First-principles data

## cubic Y3Co6Al2 in Im-3m
r²SCAN results
mean Bader charge (Y): 1.44 e
mean Bader charge (Co): -1.01 e
mean Bader charge (Al): 0.97 e